Q: What does r2SCAN with HSE06 band edges give for O-site N in SnGeO4 (space group Cmmm, #65) (site 4h at 0.21 0 0.5) (remark: further charges may be stable)?
A: The full width at half maximum of the emission band at 300 K for hole capture at charge -1 is 0.61 eV.

Task: estimate the r2SCAN+rVV10 with HSE06 band edges result for P-site C in strontium aluminum phosphide Sr3AlP3 (space group Cmce, #64) (site 8f at 0 0.21 0.4).
Answer: photoluminescence linewidth at 300 K for recombination of a conduction-band electron with the defect in charge state 0 0.37 eV

Task: estimate the r2SCAN with HSE06 band edges result for Y on Ca's site in Ca2PdO4 (space group Pbam) (remark: further charges may be stable).
Answer: full width at half maximum of the emission band at 300 K for hole capture at charge 0 0.50 eV

Task: estimate the r2SCAN with HSE06 band edges result for As-site C in Ca4AsPO (space group I4mm, #107).
Answer: photoluminescence linewidth at 300 K for recombination of a conduction-band electron with the defect in charge state 0 0.38 eV

Q: What does r2SCAN with HSE06 band edges give for an O vacancy defect in hexagonal perovskite Ba5Ta4O15 (site 6i at 0.16 0.84 0.39) (remark: further charges may be stable)?
A: The full width at half maximum of the emission band at 300 K for hole capture at charge +1 is 0.71 eV.

Q: What does r2SCAN with HSE06 band edges give for F on O's site in Ca2LaNbO6 (space group Pc) (site 2a at 0.97 0.47 0.81) (remark: further charges may be stable)?
A: The full width at half maximum of the emission band at 300 K for hole capture at charge 0 is 0.69 eV.

Task: estimate the r2SCAN with HSE06 band edges result for a Ba interstitial in BaTe4O9 (space group C2/c, #15) (remark: further charges may be stable).
Answer: full width at half maximum of the emission band at 300 K for hole capture at charge +1 0.72 eV

Q: What does r2SCAN with HSE06 band edges give for Hf-site Fe in HfOS (hafnium oxysulfide) (space group P213, #198)?
A: The full width at half maximum of the emission band at 300 K for hole capture at charge -2 is 0.39 eV.

Q: What does r2SCAN with HSE06 band edges give for a Te interstitial in Ta2O3(TeO3)2 (space group P21/c, #14) (remark: further charges may be stable)?
A: The photoluminescence linewidth at 300 K for recombination of a conduction-band electron with the defect in charge state +3 is 0.58 eV.

Q: What does hybrid DFT (HSE06) give for interstitial Dy in Dy2O3 (space group Ia-3)?
A: The full width at half maximum of the emission band at 300 K for hole capture at charge +2 is 0.57 eV.

Q: What does r2SCAN with HSE06 band edges give for Ca vacancy in Ca2Al2Sn2O9 (space group Pbcn)?
A: The photoluminescence linewidth at 300 K for recombination of a conduction-band electron with the defect in charge state -1 is 0.71 eV.

Task: estimate the r2SCAN with HSE06 band edges result for a Si vacancy defect in X2-yttrium orthosilicate (space group C2/c, #15).
Answer: photoluminescence linewidth at 300 K for recombination of a conduction-band electron with the defect in charge state -3 0.63 eV